| Compound | Case | Method | Remark | Bottom Ni2Al3 net charge per area (Bader partitioning) [e/nm²] | Areal Bader charge density of the Ru [e/nm²] | Areal net Bader charge of the upper Ni2Al3 [e/nm²] |
|---|---|---|---|---|---|---|
| D513 Ni2Al3(11-20) / 4 atomic planes of hcp Ru(0001) / D513 Ni2Al3(11-20) junction | layers given from bottom to top, coincidence supercell of 2:11:2 surface cells, strain ≤ 3%, close-packed directions rotated by 2° then 2° from one crystal to the next | DFT (r2SCAN) | an idealized interface | 5.9 | -11.7 | 5.9 |